Calculated properties

monoclinic GaInN2(010) surface (No. 8), slab thickness = 5.1 Å
functional: r²SCAN
remark: doubtful: it includes the strain energy of another functional's geometry
surface energy: 1.65 J/m2